## wurtzite-stannite Cu2HgGeS4 (space group Pmn21)
AMSET (on HSE06's bands) results
μ$_e$ in the photodiode: 319.9 cm² V⁻¹ s⁻¹
μ$_h$ (photodiode): 24.9 cm² V⁻¹ s⁻¹

## kotulskite (PdTe)
r2SCAN+rVV10 results
density: 9.07 g/cm³
E$_{hull}$ (compound itself excluded from the hull): 14 meV per atom
atomization energy per atom: 3.84 eV per atom
density of states at the Fermi level: 0.52 per eV per atom
experimental value: density 9.18 g/cm³ (kotulskite, nickeline type), cohesive energy 626 kJ/mol (heats of formation)

## MgCdSn2P4 (space group I-4)
PBEsol, with HSE06's band energies results
ρ$_{acoustic}$/ρ$_{total}$ for holes, to the nearest 5%: 15 %
τ$_m$ (holes): 54 fs
mobility of holes in the c direction for tetragonal, trigonal or hexagonal symmetry: 190 cm² V⁻¹ s⁻¹
μ$_p$ along the axis of maximum hole mobility, from full matrix elements: 190 cm² V⁻¹ s⁻¹
abs(S) at n$_h$ = 10¹⁸ cm⁻³ (same model): 430 μV K⁻¹
HSE06 valence-band density-of-states mass: 0.67 m₀

## rhombohedral Bi$_3$AsSe$_3$ (space group R3m, no. 160)
HSE06 results
cell volume per atom: 28.7 Å³/atom

## cubic Fe-Co compound Fe$_7$Co (space group Im$\bar{3}$m, no. 229)
PBEsol results
average transport spin polarization P (phonon scattering only): 27 %
phonon-limited current spin polarization P, maximized over direction: 27 %
magnitude of the mean phonon-limited current spin polarization: 27 %
smallest principal value of the phonon-limited resistivity tensor at 300 K: 7.49 μΩ·cm

## NaCl-type PaN
r²SCAN results
formation enthalpy: -1.79 eV per atom

## monoclinic GaMoO$_3$ (gallium molybdenum oxide) (space group C2/c, no. 15), (20$\bar{1}$)-oriented surface
r2SCAN+U results
surface energy σ: 1.37 J m⁻²

## rhombohedral In$_2$Zr$_5$N$_3$ (indium zirconium nitride) (space group R$\bar{3}$m, no. 166)
r²SCAN results
cell volume per atom: 16.3 Å³/atom